Calculated properties

With r2SCAN, we obtain for monoclinic yttrium bismuth indium oxide (YBi2InO6) (space group P21/c) an RMS atomic displacement (In, a axis, 298 K) of 0.067 Å, a b-axis RMS displacement of In at 298 K of 0.067 Å, an In c-axis RMS displacement at 298 K of 0.066 Å, an RMS atomic displacement (O, a axis, 298 K) of 0.090 Å, a b-axis RMS displacement of O at 298 K of 0.094 Å and an O c-axis RMS displacement at 298 K of 0.098 Å.

Calculations on Co(H2PO4)2·2H2O (space group P21/c) with r2SCAN+U+rVV10 yield an RMS atomic displacement (P, a axis, 298 K) of 0.095 Å, a b-axis RMS displacement of P at 298 K of 0.089 Å, a P c-axis RMS displacement at 298 K of 0.082 Å, an RMS atomic displacement (O, a axis, 298 K) of 0.121 Å, a b-axis RMS displacement of O at 298 K of 0.121 Å and an O c-axis RMS displacement at 298 K of 0.112 Å.

Calculations on monoclinic yttrium iridium oxide (Y2IrO6) (space group P21/c) with r2SCAN yield an RMS atomic displacement (Y, a axis, 298 K) of 0.079 Å, a b-axis RMS displacement of Y at 298 K of 0.072 Å, an Y c-axis RMS displacement at 298 K of 0.088 Å, an RMS atomic displacement (Ir, a axis, 298 K) of 0.067 Å, a b-axis RMS displacement of Ir at 298 K of 0.068 Å and an Ir c-axis RMS displacement at 298 K of 0.070 Å.

With r2SCAN+rVV10, we obtain for orthorhombic lanthanum yttrium selenide (LaYSe3) (space group Pnma) an RMS atomic displacement (Se, a axis, 298 K) of 0.091 Å, a b-axis RMS displacement of Se at 298 K of 0.086 Å and a Se c-axis RMS displacement at 298 K of 0.090 Å.

Calculations on AcHS (space group P63/mmc) with r2SCAN yield an Ac c-axis RMS displacement at 298 K of 0.082 Å, a u_rms of Ac perpendicular to c at 298 K of 0.069 Å, a H c-axis RMS displacement at 298 K of 0.183 Å, a u_rms of H perpendicular to c at 298 K of 0.136 Å, a S c-axis RMS displacement at 298 K of 0.082 Å and a u_rms of S perpendicular to c at 298 K of 0.090 Å.

With r2SCAN+rVV10, we obtain for triclinic cobalt niobium sulfide (CoNb2S6) (space group P-1) an RMS atomic displacement (S, a axis, 298 K) of 0.100 Å, a b-axis RMS displacement of S at 298 K of 0.089 Å and a S c-axis RMS displacement at 298 K of 0.085 Å.

Calculations on Mg3WN4 (space group Pmn21) with r2SCAN yield an RMS atomic displacement (N, a axis, 298 K) of 0.072 Å, a b-axis RMS displacement of N at 298 K of 0.072 Å and a N c-axis RMS displacement at 298 K of 0.079 Å.

With r2SCAN, we obtain for rhombohedral H12 K2 N6 Zr1 (space group R-3c) a K c-axis RMS displacement at 298 K of 0.204 Å, a u_rms of K perpendicular to c at 298 K of 0.190 Å, a Zr c-axis RMS displacement at 298 K of 0.117 Å, a u_rms of Zr perpendicular to c at 298 K of 0.114 Å, a N c-axis RMS displacement at 298 K of 0.172 Å and a u_rms of N perpendicular to c at 298 K of 0.165 Å.